Q: What does DFT-HSE06 give for InCuPdTi [F-43m]?
A: The calculated bandgap is 0.0 eV.

Task: estimate the DFT-PBEsol result for ZnMgCdSSe2 [Cc] (+1.5% uniaxial deformation along [010], cell otherwise fixed).
Answer: lowest optical-branch frequency at the BZ center (negative for an imaginary mode) 47.08 cm-1, mean electronic dielectric constant ε_∞ 6.085 and directionally averaged long-wavelength refractive index 2.467